At the TASK on r2SCAN geometries level, α-Ga2O3 (R-3c) with W on 1.56% of the Ga sites (6.5×10²⁰ cm⁻³) (periodic array of neutral dopants, at the undoped r2SCAN lattice, no spin-orbit coupling) (remark: not checked against measurements) shows a calculated mean energy of the majority-spin W d level in the gap (above the valence band edge) of 3.80 eV, a calculated bottom of the majority-spin W d level in the gap (above the valence band edge) of 3.77 eV, a calculated top of the majority-spin W d level in the gap (above the valence band edge) of 3.87 eV, a filling of the majority-spin W d level in the gap of 100 % and a share on W of the majority-spin W d level in the gap of 79 %.